Calculated properties

compound & space group & system & theory & remark & result \\
\hline
BeZn6Se7 & R3m & - & DFT (PBEsol) & without LO-TO splitting & maximum zone-center phonon frequency (no LO-TO splitting) 524 1/cm \\
tetragonal ZrNiGeAs & P4/nmm & at a pressure of 8 GPa & PBEsol+DMFT & - & largest persistent d-electron local moment in the paramagnet 0.133 μ_B; maximum short-time (τ = 0) d-shell moment 0.969 μ_B; quasiparticle mass enhancement 1.228 \\